Formula, Case, Functional, Remark, Result
"hydroxylated hexagonal La2O3(0001), with 10.0 OH per nm²", "reaction Ru(tmm)(CO)3 → Ru(tmm)(CO)2* + CO (Ru(tmm)(CO)3 = tricarbonyl(trimethylenemethane)ruthenium) at a full inhibitor layer of butanethiol (bound by BuSH + OH* → C4H9S* + H2O; 5.8 per nm²), less one molecule per cell,, 1.20 nm² cell, gas at 10 Pa", transition-state theory on optB88-vdW//r²SCAN+rVV10, "not checked against measurements; from a constrained structure, not a true saddle; the final products' energy is unknown; the slab has a lower form; the surface has many forms, and lower ones may exist; with estimated vibrations", "log10 of the net rate per site in s⁻¹, ignoring competing reactions (150 °C) -38.2; log10 of the net rate per site in s⁻¹, ignoring competing reactions (250 °C) -31.2; log10 of the net rate per site in s⁻¹, ignoring competing reactions (350 °C) -26.4"
amorphous SiO2 with 4.1 OH per nm², "reaction O-H* + Mo(MeCp)(CO)2(NO) → O-Mo(CO)2(NO)* + MeCpH (Mo(MeCp)(CO)2(NO) = dicarbonyl(methylcyclopentadienyl)(nitrosyl)molybdenum) at a full inhibitor layer of (dimethylamino)trimethylsilane (bound by SiMe3(NMe2) + H* → SiC3H9* + C2H7N; 2.8 per nm²), 1.45 nm² cell, gas at 10 Pa", transition-state theory on ωB97M-V//r²SCAN+rVV10, "not checked against measurements; a higher saddle may lie on the way; a structure isn't fully relaxed; from a constrained structure, not a true saddle; one patch of a glass that a learned potential made; the slab has a lower form; with estimated vibrations", "log10 of the net rate per site in s⁻¹, ignoring competing reactions (150 °C) -39.5; log10 of the net rate per site in s⁻¹, ignoring competing reactions (250 °C) -32.2; log10 of the net rate per site in s⁻¹, ignoring competing reactions (350 °C) -27.2"
bare W(110), "reaction Hf(NMe2)4 → Hf(NMe2)3* + NMe2* (Hf(NMe2)4 = tetrakis(dimethylamido)hafnium) at a full inhibitor layer of imidazole (bound by imidazole → C3H3N2* + ½ H2; 6.1 per nm²), 1.48 nm² cell, gas at 10 Pa", transition-state theory on optB88-vdW//r²SCAN+rVV10, "not checked against measurements; from a constrained structure, not a true saddle; the final products' energy is unknown; with estimated vibrations", "log10 of the net rate per site in s⁻¹, ignoring competing reactions (150 °C) -66.4; log10 of the net rate per site in s⁻¹, ignoring competing reactions (250 °C) -55.1; log10 of the net rate per site in s⁻¹, ignoring competing reactions (350 °C) -47.3"
amorphous HfO2 with 6.7 OH per nm², "reaction O-H* + Hf(NMe2)4 → O-Hf(NMe2)3* + HNMe2 (Hf(NMe2)4 = tetrakis(dimethylamido)hafnium) at a full inhibitor layer of phenylphosphonic acid (bound by PhPO3H2 + OH* → PC6H5O3* + H* + H2O; 3.3 per nm²), 1.19 nm² cell, gas at 10 Pa", transition-state theory on optB88-vdW//r²SCAN+rVV10, "not checked against measurements; a lower path may exist; a surface atom is drawn up, over an unknown barrier; one patch of a glass that a learned potential made; with estimated vibrations", "log10 of the net rate per site in s⁻¹, ignoring competing reactions (150 °C) -22.4; log10 of the net rate per site in s⁻¹, ignoring competing reactions (250 °C) -19.1; log10 of the net rate per site in s⁻¹, ignoring competing reactions (350 °C) -16.9"
bare Ru(0001) slab, "reaction Ru(EtCp)2 → C14H17Ru* + H* (by C-H scission; Ru(EtCp)2 = bis(ethylcyclopentadienyl)ruthenium) at a full inhibitor layer of phenol (bound by phenol → C6H5O* + ½ H2; 2.5 per nm²), at a gas pressure of 10 Pa, in a 1.57 nm² simulation cell", transition-state theory on r²SCAN+rVV10, "not checked against measurements; assumes that the H is carried off; the inhibitors move aside, over an unknown barrier; with estimated vibrations", "log10 of the net rate per site in s⁻¹, ignoring competing reactions (150 °C) -19.4; log10 of the net rate per site in s⁻¹, ignoring competing reactions (250 °C) -16.0; log10 of the net rate per site in s⁻¹, ignoring competing reactions (350 °C) -13.6"
a-Si3N4 slab terminated by NH2 (4.3 nm⁻²) and NH (4.3 nm⁻²), "reaction N-H* + HfCp(NMe2)3 → N-Hf(NMe2)3* + CpH (HfCp(NMe2)3 = (cyclopentadienyl)tris(dimethylamido)hafnium), at a gas pressure of 10 Pa, in a 1.16 nm² simulation cell", transition-state theory on ωB97M-V//r²SCAN+rVV10, "r2SCAN+rVV10 missed its lab check on sticking probabilities; a lower, reacted state exists; crowded by its periodic images; its edge-sharing tetrahedra may be unusually reactive; one patch of a glass that a learned potential made; the slab has a lower form; with estimated vibrations", "log10 of the net rate per site in s⁻¹, ignoring competing reactions (150 °C) -9.0; log10 of the net rate per site in s⁻¹, ignoring competing reactions (250 °C) -8.1; log10 of the net rate per site in s⁻¹, ignoring competing reactions (350 °C) -7.5; log10 of the net rate per site in s⁻¹, ignoring competing reactions (450 °C) -7.0"
bare Cu(111) slab, "reaction C2H3O2* → C2H3O* + O* at a full inhibitor layer of acetic acid (bound by AcOH → C2H3O2* + ½ H2; 6.7 per nm²), supercell area of 1.48 nm²", transition-state theory on rev-vdW-DF2//r²SCAN+rVV10, "r2SCAN+rVV10 missed its lab check on layers' densities and losses; faster ways of decomposing weren't searched; the product can fall back, so it assumes a further step that takes 1 s; the products may lie far above their lowest places; with estimated vibrations", "log10 of the net rate per site in s⁻¹, ignoring competing reactions (150 °C) -26.3; log10 of the net rate per site in s⁻¹, ignoring competing reactions (250 °C) -21.3; log10 of the net rate per site in s⁻¹, ignoring competing reactions (350 °C) -17.9; log10 of the net rate per site in s⁻¹, ignoring competing reactions (450 °C) -15.5"
bare TiN(100), "reaction Mo(CO)6 → Mo(CO)5* + CO* at a full inhibitor layer of pyridine (bound by pyridine → C5H4N* + ½ H2; 4.5 per nm²), less one molecule per cell,, 1.78 nm² cell, gas at 10 Pa", transition-state theory on optB88-vdW//r²SCAN+rVV10, "not checked against measurements; its electronic state is in doubt; the product can fall back, so it assumes a further step that takes 1 s; with estimated vibrations", "log10 of the net rate per site in s⁻¹, ignoring competing reactions (150 °C) -12.2; log10 of the net rate per site in s⁻¹, ignoring competing reactions (250 °C) -12.9; log10 of the net rate per site in s⁻¹, ignoring competing reactions (350 °C) -13.4"
"wz-CoO(0001) with 5.7 bridging OH nm⁻², as a model of the native oxide on cobalt", "reaction MoO2Cl2 → MoO2Cl2* (between the inhibitors) at a full inhibitor layer of 3-hexyne (bound by hexyne + H* → C6H11*; 2.8 per nm²), less one molecule per cell,, at a gas pressure of 10 Pa, in a 1.40 nm² simulation cell", transition-state theory on HSE06-D3(BJ)//r²SCAN+rVV10, "not checked against measurements; a lower path may exist; a surface atom is drawn up, over an unknown barrier; from a constrained structure, not a true saddle; the reference layer relaxed to a lower form; the top may be a constrained point on the way into the layer; with estimated vibrations", "log10 of the net rate per site in s⁻¹, ignoring competing reactions (250 °C) -3.6; log10 of the net rate per site in s⁻¹, ignoring competing reactions (400 °C) 0.2; log10 of the net rate per site in s⁻¹, ignoring competing reactions (550 °C) -0.3"
Mo(110) surface covered by half a monolayer of oxygen on triply coordinated sites in a (2×1) pattern, "reaction [C4H9S]* + Ru(tmm)(CO)3 → [C4H9S]Ru(tmm)(CO)2* + CO (Ru(tmm)(CO)3 = tricarbonyl(trimethylenemethane)ruthenium) at a full inhibitor layer of butanethiol (bound by BuSH → C4H9S* + ½ H2; 5.0 per nm²), less one molecule per cell,, at a gas pressure of 10 Pa, in a 1.82 nm² simulation cell", transition-state theory on optB88-vdW//r²SCAN+rVV10, not checked against measurements; a higher saddle may lie on the way; an unconfirmed saddle; the reference layer relaxed to a lower form; with estimated vibrations, "log10 of the net rate per site in s⁻¹, ignoring competing reactions (150 °C) -20.1; log10 of the net rate per site in s⁻¹, ignoring competing reactions (250 °C) -16.5; log10 of the net rate per site in s⁻¹, ignoring competing reactions (350 °C) -14.0"
"Si(100)-(2×1), with one H on each dimer atom, carrying the product of Si-H* + Ru(C6H6)(chd) → Si-Ru(C6H6)(chd·H)*", "reaction Ru(C6H6)(chd·H)* + H2 → RuH(C6H6)* + chd·H2, at a gas pressure of 10 Pa, in a 1.18 nm² simulation cell", transition-state theory on optB88-vdW//r²SCAN+rVV10, not checked against measurements; a higher saddle may lie on the way; a lower path may exist; the saddle covers only part of the step, "log10 of the net rate per site in s⁻¹, ignoring competing reactions (150 °C) -6.4; log10 of the net rate per site in s⁻¹, ignoring competing reactions (250 °C) -4.4; log10 of the net rate per site in s⁻¹, ignoring competing reactions (350 °C) -3.0; log10 of the net rate per site in s⁻¹, ignoring competing reactions (450 °C) -2.0"
"Si0.5Ge0.5(100)-(2×1), with one H on each dimer atom", "reaction PH2(tBu) → PH2* + tBu* (opening one of the surface's Si-Ge bonds; PH2(tBu) = (tert-butyl)phosphine), 1.22 nm² cell, gas at 10 Pa", transition-state theory on HSE06-D3(BJ)//r²SCAN+rVV10, r2SCAN+rVV10 missed its lab check on sticking probabilities; a lower path may exist; one random arrangement of the alloy; with estimated vibrations, "log10 of the net rate per site in s⁻¹, ignoring competing reactions (150 °C) -20.1; log10 of the net rate per site in s⁻¹, ignoring competing reactions (250 °C) -16.3; log10 of the net rate per site in s⁻¹, ignoring competing reactions (350 °C) -13.7; log10 of the net rate per site in s⁻¹, ignoring competing reactions (450 °C) -11.8"